unsupported (-111) nanosheet comprising 3 cationic layers of m-HfO2 (P21/c), after adsorption of 4 H2O per 44 Å² on each of the two surfaces
functional: r2SCAN+rVV10
remark: not checked against measurements
cation interlayer relaxation Δd_1,2 vs. bulk (counted from the surface inward, top and bottom averaged): -0.2 %

CH3CH(CH3)OH(a) → CH3CH(CH2)OH(a) + H(a) on the Ru(0001) surface with a preadsorbed fluorine density of 11.8 atoms/nm², supercell area of 1.02 nm²
functional: RPBE//rev-vdW-DF2
remark: the barrier may be too high, as the path starts above the reactants' lowest state
barrier height from the adsorbed reactant to the transition state: 2.11 eV
difference in gas-referenced transition-state energy between the covered and clean surfaces (covered − clean): 0.84 eV

gas-phase reaction Fe(C6H6)(chd) → Fe(chd) + C6H6, chd: 1,3-cyclohexadiene
functional: a collision-limit estimate on CCSD(T)//PBE0-D3(BJ)
remark: not checked against measurements; a large T1 diagnostic; the program warned about an electronic state
log10 k∞ (s⁻¹), upper bound, 200 °C: -14.2
log10 k∞ (s⁻¹), upper bound, 300 °C: -8.2
log10 k∞ (s⁻¹), upper bound, 400 °C: -3.9

gas-phase dissociative electron attachment e⁻ + Nb(vinyl)F4 → Nb(vinyl)F3 + F⁻
functional: CCSD(T)//ωB97X-D3(BJ)
remark: not checked against measurements
minimum energy thermochemically required for the reaction at 0 K: 2.02 eV

In vacancy near the HfO2/InAs(001) interface with In termination, within the InAs layer, 0.2 Å from its lower (001) face (cation-terminated) adjoining HfO2 at interface 2, first shell 2 As + 3 O
functional: TASK
remark: one site in one model; one charge is only metastable; includes a wider rearrangement of the stack; the defect moves or rebonds away from this site; the same calculation in HSE06 missed its lab check
(-1/-2) charge transition level above the VBM of InAs: 0.68 eV

the reaction Rh(cod)(Cp)* + O* → Rh(cyclo[CCH2CH2CHCHCH2CH2CH])(Cp)* + OH* on Rh(211) precovered with 7.9 O per nm², 1.78 nm² cell, cod: 1,5-cyclooctadiene
functional: harmonic transition-state theory on rev-vdW-DF2
remark: this method missed its lab check on clean surfaces' barriers; the surface itself rearranges; the layer rearranges into a higher form than its reference, and a lower one may exist; an adsorbate's ring lies on the surface, and has nearly left its metal; the barrier may be too high, as the path starts above the reactants' lowest state; may be too fast, as any rise to the separated fragments isn't counted
log10(kf/s⁻¹) at 200 °C, per site at unit coverages: -1.2
log10(kf/s⁻¹) at 300 °C, per site at unit coverages: 1.5
log10(kf/s⁻¹) at 400 °C, per site at unit coverages: 3.3

amorphous In-Ga-Zn-O (In:Ga:Zn = 1:2:1), O atom (bonded to 1 In and 2 Ga; 3.02 Å from the defect) at an O vacancy holding two H (charge +2; as one H on metal and a hydroxyl; the missing O was bonded to 2 Ga and 1 Zn; nearest metals Ga at 1.7 Å, Zn at 2.1 Å, Ga at 2.9 Å, Ga at 3.1 Å and Zn at 3.3 Å)
functional: HSE06 on r2SCAN geometries
remark: such values missed their lab check; a learned potential made the glass; includes a lasting rearrangement of the glass
oxygen-17 quadrupolar coupling C_Q: 4.68 MHz

SiH3Cl(ads) → SiH3(ads) + Cl(ads) over EtCp-precovered (1.9 per nm²) Co/Si-terminated CoSi(100), supercell area of 1.56 nm²
functional: harmonic transition-state theory on optB88-vdW//rev-vdW-DF2
remark: the same calculation in rev-vdW-DF2 missed its lab check on clean surfaces' barriers
log10 of the backward rate constant in site⁻¹ s⁻¹ at 300 °C and unit coverages: 7.8
log10 of the reactive sticking coefficient at 300 °C, neglecting site blocking by the layer: 0.0